Calculated properties

Within DFT-PBEsol, the (100) surface of Hf₄CP₄ (I4/mmm, No. 139) (4.5 Å film) is found to have a surface formation energy of 0.89 J/m^2. The (11-20) surface of RhCo (P-6m2) (6.6 Å film) was studied in DFT-PBEsol (remark: doubtful: it includes the strain energy of another functional's geometry), where its surface formation energy equals 2.95 J/m^2. The (0001) surface of α-quartz GeO2 (P3221) (9.5 Å film) was studied in DFT-PBE (remark: doubtful: it includes the strain energy of another functional's geometry), where its surface formation energy equals 0.69 J/m^2. The (110) surface of TiNbGe4 (F222) (8.6 Å film) was studied in DFT-PBEsol, where its surface formation energy equals 2.00 J/m^2. The (100) surface of MgCd₂Se₃ (I4̄m2, No. 119) (6.4 Å film) was studied in PET-OMat-S+D3(BJ) (machine-learned potential), where its surface formation energy equals 0.54 J/m^2. The (100) surface of Al₃Cu₃Ru₄ (C2/m, No. 12) (14.5 Å film) was studied in PET-OMat-S (machine-learned potential), where its surface formation energy equals 1.38 J/m^2. The (010) surface of YTaO4 (P21/c) (9.9 Å film) was studied in revTPSS (remark: doubtful: it includes the strain energy of another functional's geometry), where its surface formation energy equals 0.95 J/m^2. The (110) surface of ordered Zr₀.₅Ti₀.₅S (P4mm, No. 99) (4.9 Å film) was studied in DFT-PBEsol, where its surface formation energy equals 0.58 J/m^2.